Mn2Pd (Fd-3m)
functional: DFT-r2SCAN
density: 8.12 g/cm³
energy above competing phases: 338 meV/atom
cohesive energy: 3.55 eV/atom
states at Fermi level: 0.65 per eV per atom

Co4Fe3Ti (P4/mmm)
functional: DFT-r2SCAN
bulk modulus: 189 GPa

CrO6RuTc (R3)
functional: r2SCAN+U
volume: 11.1 Å³/atom

FeIr2Mn3 (Amm2)
functional: DFT-r2SCAN
shear modulus: 101 GPa
Young's modulus: 252 GPa